* non-crystalline InGaZnO4, Ga atom (bonded to 4 O; 3.47 Å from the defect) at an O vacancy (charge 0; the missing O was bonded to 2 In and 1 Ga; nearest metals In at 1.9 Å, In at 1.9 Å, Ga at 3.0 Å, In at 3.1 Å and Ga at 3.5 Å): r2SCAN (remark: not checked against measurements; a learned potential made the glass; with the core hole its sign may differ) Ga 1s XPS binding energy shift (initial-state approximation) referenced to the mean of all Ga sites in the defect-free film 0.07 eV, initial-state chemical shift of the Ga 1s XPS binding energy from the same atom's defect-free value 0.10 eV